1. SrMgZnF6 in P312, under biaxial strain of +1% in the (0001) plane, other dimensions fixed: HSE06 calculated energy gap 7.68 eV